First-principles data

[PBE0-D3(BJ)//ωB97X-D3(BJ)] gas-phase dissociative electron attachment e⁻ + GaH3(PMe3) → GaH2(PMe3) + H⁻ (remark: not checked against measurements): thermodynamic threshold (T = 0 K) = 2.72 eV
[r2SCAN-D4//ωB97X-D3(BJ)] the gas-phase dissociative electron attachment e⁻ + SnBr2 → SnBr + Br⁻ (remark: not checked against measurements): thermodynamic threshold (T = 0 K) = 0.09 eV
[ωB97M-V//ωB97X-D3(BJ)] dissociative electron attachment to gas-phase Hf(SH)2 yielding rearranged Hf(SH)⁻ and SH (remark: not checked against measurements): thermodynamic threshold (T = 0 K) = 1.42 eV
[B2GP-PLYP-D3(BJ)//ωB97X-D3(BJ)] gas-phase dissociative ionization e⁻ + BaMe → Ba + CH3⁺ + 2 e⁻ (remark: not checked against measurements): thermodynamic threshold (T = 0 K) = 11.50 eV